Task: estimate the PET-MAD-S 1.6 (machine-learned potential) result for ScAsS2 in P1, no. 1.
Answer: energy of formation -1.39 eV per atom

Task: estimate the PET-MAD-S 1.6 (machine-learned potential) result for CdSn2ZnTe4 in C2/m.
Answer: energy of formation -0.30 eV per atom

Task: estimate the r2SCAN result for CuAg5 in Pmmm, no. 47.
Answer: energy of formation 0.06 eV per atom

Q: What does r2SCAN give for NiIrSi4 in R-3m, no. 166?
A: The energy of formation is -0.44 eV per atom.